formula & symmetry & functional & result \\
\hline
Pu$_2$F$_5$ & Ibam & r2SCAN+U & mean Bader atomic volume of plutonium 18.3 Å^3; mean Bader atomic volume of fluorine 11.9 Å^3 \\
Ti3RhGa2 & P4/mmm & DFT (r2SCAN) & elastic stiffness constant C$_{11}$ 242 GPa; elastic stiffness constant C$_{12}$ 85.5 GPa; elastic stiffness constant C$_{13}$ 104 GPa; elastic stiffness constant C$_{33}$ 205 GPa; elastic stiffness constant C$_{44}$ 82.0 GPa; elastic stiffness constant C$_{66}$ 60.2 GPa \\
In$_6$Ni$_5$La$_7$Ge$_3$ & P$\bar{6}$ & DFT (r2SCAN) & (ρλ)_max (worst transport axis) 83.1 ×10⁻¹⁶ Ω m² \\
In$_2$ZnAu$_8$ & Immm & DFT (r2SCAN) & N_5d(E$_F$) of Au in states/(eV·Au atom) 0.078; N_3d(E$_F$) of Zn in states/(eV·Zn atom) 0.006; N_5s(E$_F$) of In in states/(eV·In atom) 0.14; N_5p(E$_F$) of In in states/(eV·In atom) 0.41 \\